Calculated properties

## breakup of the free negative ion SiBr⁻ into atomic silicon and Br⁻
ωB97M-V//ωB97X-D3(BJ) results
remark: not checked against measurements
0 K dissociation energy: 1.74 eV

## gaseous AlCl3(thf), name: trichloro(tetrahydrofuran)aluminium
B2GP-PLYP-D3(BJ)//ωB97X-D3(BJ) results
remark: not checked against measurements
vertical ionization potential: 10.74 eV
IE_ad: 9.90 eV